DFT results

Al₂As₅Ga₂In (R3m, #160) by DFT-LDA -> unit-cell edge length a 4.036 Å, unit-cell parameter c 49.55 Å
PbBr2 (R-3m) by rVV10 -> unit-cell edge length a 4.472 Å, unit-cell parameter c 18.55 Å, volumetric mass density 5.691 g/cm^3, average distance from each atom to its closest neighbor 3.083 Å, avg. interlayer spacing 6.183 Å; vs experiment: PbBr2 (Pnma): density 6.667 g/cm³
Mg2Cd4S5Se (P3m1), In substituting for Mg (next to 1 S and 3 Se), 1 in 6 by DFT (PBE) -> unit-cell edge length a 4.197 Å, unit-cell parameter c 20.54 Å, mean distance between the dopant and its 4 nearest neighbours 2.717 Å, change in cell volume per atom 1.657 %
Na₂S₃Zn₂ (P2₁/c, #14) by DFT (PBEsol) -> unit-cell edge length a 6.887 Å, cell parameter along the b axis 7.056 Å, unit-cell parameter c 6.917 Å